Calculated properties

r2SCAN run on Ni2PtGa (P4/mmm, No. 123), (111) face finished: ΔE_ads of undissociated H2O at the r²SCAN level = -0.40 eV
r2SCAN run on Cu3Ga (P63/mmc, No. 194), (10-10) face finished: ΔE_ads of undissociated H2O at the r²SCAN level = -0.35 eV
r2SCAN run on SrAu11Ga (C2/m, No. 12), (110) face finished: ΔE_ads of undissociated H2O at the r²SCAN level = -0.89 eV
r2SCAN run on MnFe6Ga6 (R-3m, No. 166), (11-20) face finished: ΔE_ads of undissociated H2O at the r²SCAN level = -0.54 eV
r2SCAN run on B2 FeRh (Pm-3m, No. 221), (110) face finished: ΔE_ads of undissociated H2O at the r²SCAN level = -0.55 eV
r2SCAN run on Hf3MnN (Cmcm), (130) surface finished: ΔE_ads of undissociated H2O at the r²SCAN level = -0.86 eV
r2SCAN run on BiCuOTe (P4/nmm, No. 129), (102) face finished: ΔE_ads of undissociated H2O at the r²SCAN level = -0.64 eV
r2SCAN run on VCo2B4 (Immm, No. 71), (112) face finished: ΔE_ads of undissociated H2O at the r²SCAN level = -0.74 eV